| Crystal | Space group | Theory | Computed minimum direct band gap [eV] |
|---|---|---|---|
| PuCuZnP2 | P3m1 | DFT-HSE06 | 0.63 |